First-principles data

| Crystal | Space group | Case | Functional | Remark | Result |
|---|---|---|---|---|---|
| the reaction Ir(C2H4)2(Cp)* → Ir(cyclo[CCHCHCHCH])(C2H4)2* + H* on Ir(211) precovered with 7.7 NH per nm² | - | 1.82 nm² cell | harmonic transition-state theory on rev-vdW-DF2 | this method missed its lab check on clean surfaces' barriers; an adsorbate's ring lies on the surface, and has nearly left its metal; may be too fast, as any rise to the separated fragments isn't counted | log10 of the forward rate constant in s⁻¹ at 200 °C 7.7; log10 of the forward rate constant in s⁻¹ at 300 °C 9.0; log10 of the forward rate constant in s⁻¹ at 400 °C 9.9 |
| zircon-type ZrSiO4 | - | Al-on-Si substitution paired with an Al-on-Si substitution, charge -1, spin 1/2, about Cs symmetry, nucleus: O with 1 Si at 1.63 Å and 2 Zr at 2.13 to 2.32 Å, 2.79 Å from the atom with the most spin, mean of 2 alike | r²SCAN on HSE06 geometries | this charge is never the stable one; in a test radical the isotropic part was over 25% off the all-electron value | isotropic ¹⁷O HFCC -5.86 MHz; ¹⁷O dipolar hyperfine coupling T (A∥ = a_iso + 2T) -6.40 MHz |
| zinc-blende GaAs | - | Te-on-As substitution paired with a missing Ga atom, in its lowest form at each charge | DFT-HSE06 | - | change in defect formation energy at -1.5% volumetric strain under hydrostatic deformation, charge state -2, Fermi level at the VBM -45 meV; change in defect formation energy at +1.5% volumetric strain under hydrostatic deformation, charge state -2, Fermi level at the VBM 30 meV; change in defect formation energy at -2% biaxial strain in the (001) plane, most favorable orientation, charge state -2, Fermi level at the VBM -255 meV; change in defect formation energy at +2% biaxial strain in the (001) plane, most favorable orientation, charge state -2, Fermi level at the VBM -256 meV; strain-induced shift in formation energy for the lowest-energy defect orientation, uniaxial stress along [110], -1% strain, q = -2, E_F = E_VBM -141 meV; strain-induced shift in formation energy for the lowest-energy defect orientation, uniaxial stress along [110], +1% strain, q = -2, E_F = E_VBM -64 meV |
| Ge | Fd-3m | interstitial O at the coherent twin boundary on (111), charge 0 | r²SCAN (VASP) | - | Bader charge of O at the lowest-energy site in the fault -1.2 e; minimum O–Ge separation for the most stable site within the fault 1.788 Å; Bader charge of O far from the fault -1.2 e; shortest nearest-neighbour distance d(O–Ge) at a site remote from the fault 1.789 Å; relaxation volume Ω_rel in the bulk-like region distant from the fault 13.5 Å^3 |
| bare Co(0001) | - | N atom (in C6H14N; bonded to 2 C, and to 2 Co of the surface) of the adsorbed product of the step SiH3(NiPr2) → SiH3* + NiPr2*, coverage 1.19 per nm² | RPBE ΔSCF on r²SCAN+rVV10 geometries | not checked against measurements; the product may have lower forms | N 1s CLS (reference: N bonded to 2 C and Si in SiH3(NiPr2) gas, WF of the adsorbate-free surface added) -1.12 eV |
| (0001) surface of α-Al2O3, hydroxylated with 15.3 bridging OH per nm² | - | reaction O-H* + O-Zr(NEtMe)3* → (O)2Zr(NEtMe)2* + HNEtMe (later ligand exchange; following O-H* + Zr(NEtMe)4 → O-Zr(NEtMe)3* + HNEtMe; the grafted Zr is bonded to one O and two OH of the surface), 1.37 nm² cell | HSE06-D3(BJ)//r²SCAN+rVV10 | - | lowest unoccupied energy level of the product slab with respect to vacuum, without any gaseous by-product -0.97 eV |
| gaseous GeH3(tBu) | - | name: (tert-butyl)germane | binary-encounter-Bethe (BEB) theory on G0W0 levels//ωB97X-D3(BJ) | this method missed its lab check | maximum of the total ionization cross section σ_ion(E) for electron collisions 16.6 Å² |
| amorphous InGaO_x (In/Ga = 1/2) | - | O atom (bonded to 1 In and 3 Ga; 3.01 Å from the defect) at an O vacancy holding one H (charge -1; as H on metal; the missing O was bonded to 2 In and 1 Ga; nearest metals Ga at 1.6 Å, In at 2.4 Å, In at 2.5 Å, Ga at 3.2 Å and Ga at 3.4 Å) | HSE06 on r²SCAN geometries | such values missed their lab check; a learned potential made the glass; metals trap two of the electrons, and in HSE06 such forms are almost never as stable as charge +1; includes a lasting rearrangement of the glass | ¹⁷O quadrupole coupling C_Q (eQV_zz/h) 3.89 MHz |